First-principles data

| formula | space group | functional | interband ε2 at 3 eV | interband ε2 at 5 eV |
|---|---|---|---|---|
| YIrAl | Pbcm | DFT (r2SCAN) | 13 | 8.5 |